Bi2Se [P-3m1] (+1% biaxial strain in the (0001) plane) was studied in r2SCAN+D3(BJ) (remark: doubtful), where its energy relative to the unstrained cell equals 1.489 meV/atom. alpha-gallium(III) phosphate [P3_121] (+1.2% biaxial strain in the (0001) plane) was studied in LDA, where its energy relative to the unstrained cell equals 0.411 meV/atom and its mean in-plane stress, positive in tension equals 0.822 GPa. Within PET-OMAD-S (machine-learned potential), KCd4P3 [R-3m] (+3% biaxial strain in the (0001) plane) is found to have an energy relative to the unstrained cell of 13.74 meV/atom and a mean in-plane stress, positive in tension of 2.941 GPa. Within PBEsol, ordered Ge0.875Si0.125 [C2/m] (+1% biaxial strain in the (001) plane) is found to have an energy relative to the unstrained cell of 2.224 meV/atom and a mean in-plane stress, positive in tension of 1.598 GPa. Hf2V2CN3 [C2/m] (+2% biaxial strain in the (100) plane) was studied in MACE-MPA-0 (machine-learned potential), where its energy relative to the unstrained cell equals 10.35 meV/atom and its mean in-plane stress, positive in tension equals 7.713 GPa. BaFe2P2O8 [P-1] (+0.8% uniaxial strain along [010]) was studied in r2SCAN (remark: doubtful: the cell's symmetry or starting geometry may have kept it from a lower structure), where its energy relative to the unstrained cell equals 1.745 meV/atom and its uniaxial stress, positive in tension equals 2.223 GPa. Within PBEsol, ordered Cd0.5Zn0.5Te [Cm] (+3% biaxial strain in the (001) plane) is found to have an energy relative to the unstrained cell of 10.11 meV/atom and a mean in-plane stress, positive in tension of 1.772 GPa. Within PBE, ordered Sc0.125In0.875N [C2/m] (-2% uniaxial strain along [001]) is found to have an energy relative to the unstrained cell of 4.259 meV/atom and a uniaxial stress, positive in tension of -5.220 GPa. FePtNi [P3m1] (+1% biaxial strain in the (0001) plane) was studied in EAM (force field), where its energy relative to the unstrained cell equals 2.374 meV/atom and its mean in-plane stress, positive in tension equals 3.079 GPa. β-cristobalite SiO2 [I-42d] (+1% biaxial strain in the (001) plane) was studied in BKS (force field) (remark: doubtful), where its energy relative to the unstrained cell equals 1.432 meV/atom and its mean in-plane stress, positive in tension equals 1.354 GPa. TiTaSi4 [Amm2] (+0.5% uniaxial strain along [010]) was studied in MACE-MPA-0 (machine-learned potential), where its energy relative to the unstrained cell equals 0.270 meV/atom and its uniaxial stress, positive in tension equals 1.203 GPa. HfSnO4 [Cmmm] (+0.8% biaxial strain in the (010) plane) was studied in PET-OMat-S (machine-learned potential), where its energy relative to the unstrained cell equals 2.565 meV/atom and its mean in-plane stress, positive in tension equals 3.981 GPa. Within MACE-MPA-0 (machine-learned potential), Zr3Ta5C8 [R-3m] (+1.6% uniaxial strain along [0001], other dimensions held) is found to have an energy relative to the unstrained cell of 5.617 meV/atom and a uniaxial stress, positive in tension of 9.377 GPa. Within Stillinger-Weber (force field), ordered Zn0.5Hg0.5Se0.5Te0.5 [R3m] (-4.5% biaxial strain in the (10-10) plane, other dimensions held) is found to have an energy relative to the unstrained cell of 51.67 meV/atom and a mean in-plane stress, positive in tension of -7.479 GPa. tetradymite-type Sb2SeTe2 (+3% biaxial strain in the (0001) plane, other dimensions held) was studied in r2SCAN+rVV10, where its energy relative to the unstrained cell equals 16.52 meV/atom and its mean in-plane stress, positive in tension equals 2.726 GPa. Within MACE-MPA-0 (machine-learned potential), ordered Si0.5Sn0.5 [P3m1] (-1.5% biaxial strain in the (0001) plane) is found to have an energy relative to the unstrained cell of 3.513 meV/atom and a mean in-plane stress, positive in tension of -1.367 GPa. ordered Cd0.2Zn0.8O [Cm] (+1.6% biaxial strain in the (001) plane, other dimensions held) was studied in PBEsol (remark: doubtful), where its energy relative to the unstrained cell equals 5.311 meV/atom. Cu2CoMnO4 [I-4m2] (-0.5% biaxial strain in the (001) plane) was studied in MACE-MPA-0 (machine-learned potential) (remark: doubtful: it relaxed to a cell whose proportions differ from the given one's by over 8%), where its energy relative to the unstrained cell equals 0.416 meV/atom and its mean in-plane stress, positive in tension equals -1.282 GPa. In4PAs3 [R3m] (-1.2% uniaxial strain along [11-20]) was studied in PBEsol, where its energy relative to the unstrained cell equals 0.940 meV/atom and its uniaxial stress, positive in tension equals -0.919 GPa. BiRuO3 [R3c] (+1% biaxial strain in the (0001) plane) was studied in MACE-MPA-0 (machine-learned potential), where its energy relative to the unstrained cell equals 1.735 meV/atom and its mean in-plane stress, positive in tension equals 2.154 GPa. B3V3N8 [P-6] (-1.5% uniaxial strain along [1-100]) was studied in r2SCAN, where its energy relative to the unstrained cell equals 1.700 meV/atom and its uniaxial stress, positive in tension equals -3.546 GPa. Within GFN1-xTB (tight binding), cubic aluminum monophosphide (+2% biaxial strain in the (001) plane, other dimensions held) is found to have an energy relative to the unstrained cell of 7.652 meV/atom and a mean in-plane stress, positive in tension of 2.759 GPa. In3TeSeS [Cm] (+2% biaxial strain in the (100) plane, other dimensions held) was studied in PET-MAD-S 1.6+D3(BJ) (machine-learned potential), where its energy relative to the unstrained cell equals 4.051 meV/atom and its mean in-plane stress, positive in tension equals 1.008 GPa. Within SevenNet-0+D3(BJ) (machine-learned potential), Al2AsP [R3m] (+1% biaxial strain in the (11-20) plane) is found to have an energy relative to the unstrained cell of 1.889 meV/atom and a mean in-plane stress, positive in tension of 1.413 GPa.